{"formula": "reaction Ru(dmpd)2(g) + 13 O3(g) → Ru(s) + 14 CO2(g) + 11 H2O(g)", "case": "dmpd: 2,4-dimethylpentadienyl", "xc": "rev-vdW-DF2", "remark": "this method missed its lab check, putting depositions too far uphill", "electronic reaction energy [eV]": -97.92, "reaction free energy with each gas at 1 bar (200 °C) [eV]": -104.86, "reaction free energy with each gas at 1 bar (300 °C) [eV]": -106.42, "reaction free energy with each gas at 1 bar (400 °C) [eV]": -107.94}
{"formula": "reaction Rh(acac)3(g) + 9 N2H4(g) → Rh(s) + 6 CO(g) + 21/2 H2(g) + 9 N2(g) + 9 CH4(g)", "case": "acac: acetylacetonate", "xc": "rev-vdW-DF2", "remark": "this method missed its lab check, putting depositions too far uphill", "electronic reaction energy [eV]": -2.11, "reaction free energy with each gas at 1 bar (200 °C) [eV]": -22.25, "reaction free energy with each gas at 1 bar (300 °C) [eV]": -25.61, "reaction free energy with each gas at 1 bar (400 °C) [eV]": -28.98}
{"formula": "reaction NiCp(NO)(g) + 4 N2O(g) → Ni(s) + 5 CO(g) + 5/2 H2(g) + 9/2 N2(g)", "xc": "r2SCAN+rVV10//rev-vdW-DF2", "remark": "this method missed its lab check, putting depositions too far uphill", "electronic reaction energy [eV]": -5.63, "reaction free energy with each gas at 1 bar (200 °C) [eV]": -11.55, "reaction free energy with each gas at 1 bar (300 °C) [eV]": -12.59, "reaction free energy with each gas at 1 bar (400 °C) [eV]": -13.64}
{"formula": "reaction CoCp(CO)2(g) + 2/3 Si3H8(g) → CoSi2(s) + CpH(g) + 2 CO(g) + 13/6 H2(g)", "xc": "optB88-vdW//rev-vdW-DF2", "remark": "this method missed its lab check, putting depositions too far uphill", "electronic reaction energy [eV]": 0.07, "reaction free energy with each gas at 1 bar (200 °C) [eV]": -2.03, "reaction free energy with each gas at 1 bar (300 °C) [eV]": -2.43, "reaction free energy with each gas at 1 bar (400 °C) [eV]": -2.83}
{"formula": "reaction ZrBr4(g) + 13/6 [AlCl3]2(g) + 13/2 H2(g) → ZrAl3(s) + 4/3 AlBr3(g) + 13 HCl(g)", "xc": "rev-vdW-DF2", "remark": "this method missed its lab check, putting depositions too far uphill", "electronic reaction energy [eV]": 15.31, "reaction free energy with each gas at 1 bar (200 °C) [eV]": 11.97, "reaction free energy with each gas at 1 bar (300 °C) [eV]": 11.28, "reaction free energy with each gas at 1 bar (400 °C) [eV]": 10.61}
{"formula": "reaction NiCp2(g) + 5 AlH3(N(CH3)3)(g) → NiAl3(s) + 2 AlCp(g) + 5 N(CH3)3(g) + 15/2 H2(g)", "xc": "RPBE//rev-vdW-DF2", "remark": "this method missed its lab check, putting depositions too far uphill", "electronic reaction energy [eV]": -2.12, "reaction free energy with each gas at 1 bar (200 °C) [eV]": -7.36, "reaction free energy with each gas at 1 bar (300 °C) [eV]": -8.37, "reaction free energy with each gas at 1 bar (400 °C) [eV]": -9.39}
{"formula": "reaction Mo(acac)3(g) + 15/16 Si2H6(g) → Mo(s) + 15/8 SiH3OC(CH3)(CHC(CH3)(O))(g) + 9/16 CH2CCHCCH(g) + 9/16 CH3CHO(g) + 27/16 HCHO(g)", "case": "acac: acetylacetonate", "xc": "RPBE//rev-vdW-DF2", "remark": "this method missed its lab check, putting depositions too far uphill", "electronic reaction energy [eV]": 4.15, "reaction free energy with each gas at 1 bar (200 °C) [eV]": 1.57, "reaction free energy with each gas at 1 bar (300 °C) [eV]": 1.08, "reaction free energy with each gas at 1 bar (400 °C) [eV]": 0.60}
{"formula": "reaction TiI4(g) + 3/2 (CH3)3CNH2(g) → TiN(s) + CH3C(CH2)CH3(g) + 1/2 CH3C(CH3)NH(g) + 1/2 CH3I(g) + 7/2 HI(g)", "xc": "rev-vdW-DF2", "remark": "this method missed its lab check, putting depositions too far uphill", "electronic reaction energy [eV]": 2.80, "reaction free energy with each gas at 1 bar (200 °C) [eV]": 0.22, "reaction free energy with each gas at 1 bar (300 °C) [eV]": -0.20, "reaction free energy with each gas at 1 bar (400 °C) [eV]": -0.61}
{"formula": "the reaction Cu(hfac)(vtms)(g) + 1/2 HCOOH(g) → Cu(s) + Hhfac(g) + vtms(g) + 1/2 CO2(g)", "case": "Hhfac: hexafluoroacetylacetone (enol), hfac: hexafluoroacetylacetonate, vtms: vinyltrimethylsilane, SiC5H12", "xc": "optB88-vdW//rev-vdW-DF2", "remark": "this method missed its lab check, putting depositions too far uphill", "electronic reaction energy [eV]": 0.06, "reaction free energy with each gas at 1 bar (200 °C) [eV]": -0.81, "reaction free energy with each gas at 1 bar (300 °C) [eV]": -0.98, "reaction free energy with each gas at 1 bar (400 °C) [eV]": -1.15}
{"formula": "reaction 5 Ti(CH3)2Cp2(g) + 13 SiH4(g) → Ti5Si3(s) + 10 cyclo[CH(SiH3)CHCHCHCH](g) + 5 C2H4(g) + 16 H2(g)", "xc": "rev-vdW-DF2", "remark": "this method missed its lab check, putting depositions too far uphill", "electronic reaction energy [eV]": 7.61, "reaction free energy with each gas at 1 bar (200 °C) [eV]": -2.23, "reaction free energy with each gas at 1 bar (300 °C) [eV]": -4.01, "reaction free energy with each gas at 1 bar (400 °C) [eV]": -5.82}
{"formula": "reaction 9/13 ZrAl3(s) + Al(CH3)3(g) → 10/13 Al4C3(s) + 9/13 ZrC(s) + 9/2 H2(g)", "xc": "r2SCAN+rVV10//rev-vdW-DF2", "remark": "this method missed its lab check, putting depositions too far uphill", "electronic reaction energy [eV]": 0.12, "reaction free energy with each gas at 1 bar (200 °C) [eV]": -2.06, "reaction free energy with each gas at 1 bar (300 °C) [eV]": -2.35, "reaction free energy with each gas at 1 bar (400 °C) [eV]": -2.65}
{"formula": "the reaction Ti(CH3CH(CH3)O)4(g) + 9/2 [AlH(CH3)2]2(g) → Al3Ti(s) + 6 AlH2(CH3)(g) + 4 CH3C(CH3)O(g) + 4 CH3CHCH2(g) + 13/2 H2(g)", "xc": "rev-vdW-DF2", "remark": "this method missed its lab check, putting depositions too far uphill", "electronic reaction energy [eV]": 17.29, "reaction free energy with each gas at 1 bar (200 °C) [eV]": 5.26, "reaction free energy with each gas at 1 bar (300 °C) [eV]": 3.18, "reaction free energy with each gas at 1 bar (400 °C) [eV]": 1.11}